a free-standing (001) film of 6 cation layers cut from polar orthorhombic (Pca21) Hf0.5Zr0.5O2, polar axis c, Hf and Zr in alternate planes, 1×2 cell, with 2 × (OH⁻ added on the positive face and H⁺ added on the negative face), doped with 2 Lu for Hf and 1 O vacancy per 53 Å² cell, dopants in the middle layers | PBEsol on r2SCAN+rVV10 geometries (remark: not checked against measurements; includes a rearrangement of a face) | solution energy of Lu taking up bixbyite Lu2O3 and giving off monoclinic HfO2 -0.087 eV per Lu
free-standing (110)-cut membrane of rutile-structured TiO2 (P42/mnm) comprising 6 cationic layers, 2 × 1 lateral supercell, no passivation, Lu_Ti ×2 and V_O ×1 per 38 Å² cell, dopants in the mid-slab layers | one-shot HSE06 on r2SCAN+rVV10 orbitals and geometries (remark: not checked against measurements) | solution energy (taking up bixbyite Lu2O3 and giving off rutile TiO2) 1.210 eV per Lu
isolated AlN(0001) slab of 7 cation planes built from the P6_3mc wurtzite phase, 2×2 slab, 3 OH⁻ on the positive face and 3 H⁺ on the negative face, 1 Lu on the Al sublattice of the middle layers per 33 Å² cell | one-shot HSE06 on r2SCAN+rVV10 orbitals and geometries (remark: not checked against measurements) | solution energy (taking up rock-salt LuN and giving off wurtzite AlN) 2.093 eV per Lu